First-principles data

Mo3SnTe8, atomically thin sheet by DFT-PBE -> mean density of states in a window of roughly ±0.2 eV centred on EF 0.440 states/eV per atom
HgSiN2 (space group P3m1), -1.2% biaxial strain in the (11-20) plane by DFT-PBE -> calculated bandgap energy 0.00 eV
gamma-P3N5 (space group Imm2), -2.4% biaxial strain in the (001) plane by PBE+D3(BJ) -> calculated Eg^dir 3.020 eV
ordered PtIrSi0.5Ge1.5 (space group Pm) by DFT (LDA) (remark: doubtful: it includes the strain energy of another functional's geometry) -> E_form -0.53 eV atom⁻¹
HfZrO3Te, sheet, +1% uniaxial strain along a shortest lattice vector by DFT-PBEsol -> transverse in-plane strain ε_trans -0.145 %
CaF2-type Si2Ni by DFT-r2SCAN -> mean density of states in a window of roughly ±0.2 eV centred on EF 0.273 states/eV per atom, Fermi-surface average of vF 6.668 10⁵ m/s
Ce2HfO6 (space group P-3m1) by BLYP+U (remark: doubtful) -> effective mass of electrons 4.55 m₀
CuZnO2 (space group P-4m2) by DFT-PBE -> second-order elastic constant C33 137.7 GPa, second-order elastic constant C44 44.58 GPa, Hill-averaged Poisson ratio 0.409, polycrystalline longitudinal sound velocity 5.454 km s⁻¹, speed of sound (shear waves, polycrystal) 2.138 km s⁻¹, elastic Debye temperature θD 314.8 K